DFT results

Q: What does r2SCAN, without spin-orbit coupling, averaged at 300 K, over all directions give for TlIn₃S₅ (C2/m)?
A: The direction-averaged hole mass is 1.49 m_e.